First-principles data

With HSE06, we obtain for ZrO2 (P42/nmc) a calculated electronic band gap of 5.7 eV. Experiment gives it a band gap of 5.8 eV (tetragonal).